## Ta4Ru [I4/m, no. 87], (110) facet, 10.2 Å film
DFT-r2SCAN results
density of states within about 0.2 eV of the Fermi level: 0.995 states/eV per atom

## Pd2Cu2Sn [C2/m, no. 12], zinc atom occupying a palladium lattice site (Zn_Pd), 1 in 12
DFT-r2SCAN results
density of states within about 0.4 eV of the Fermi level: 0.330 states/eV per atom